## W (wolfram) (Im-3m), In impurity on the (110) surface, unreconstructed, with the step along [1-11], on the vicinal (5 4 -1) surface with terraces 11.6 Å wide, one In per 8.2 Å of step, with In in place of a top-layer W atom at the step's foot
GGA-PBEsol results
remark: converged only to about 0.04 eV
work-function shift Δφ with respect to the clean surface: 0.02 eV

## Al (aluminium) (Fm-3m), In impurity on the (111) surface, unreconstructed, with the B step (close-packed, with a triangular microfacet), on the vicinal (332) surface with terraces 13.1 Å wide, one In per 8.5 Å of step, with In in place of a top-layer Al atom in the terrace's middle
GGA-PBEsol results
remark: converged only to about 0.04 eV
work-function shift Δφ with respect to the clean surface: -0.03 eV

## Ir (iridium) (Fm-3m), Ru impurity on the (111) surface, unreconstructed, with the B step (close-packed, with a triangular microfacet), on the vicinal (332) surface with terraces 12.5 Å wide, one Ru per 8.1 Å of step, with Ru attached to the step as an adatom
GGA-PBEsol results
remark: converged only to about 0.04 eV
work-function shift Δφ with respect to the clean surface: -0.20 eV

## Rh (metallic rhodium) (Fm-3m), N adatom on the (111) surface, unreconstructed, with the B step (close-packed, with a triangular microfacet), on the vicinal (332) surface with terraces 12.3 Å wide, one N per 8.0 Å of step, with N at the step, in an hcp hollow, bonded to 1 Rh of the step's edge and 2 Rh of the terrace
GGA-PBEsol results
remark: converged only to about 0.04 eV
work-function shift Δφ with respect to the clean surface: 0.15 eV

## Cu (copper) (Fm-3m), Au impurity on the (100) surface, unreconstructed, with the step along [011], on the vicinal (9 -1 1) surface with terraces 11.4 Å wide, one Au per 7.6 Å of step, with Au in place of a top-layer Cu atom at the step's foot
GGA-PBEsol results
remark: converged only to about 0.04 eV
work-function shift Δφ with respect to the clean surface: 0.04 eV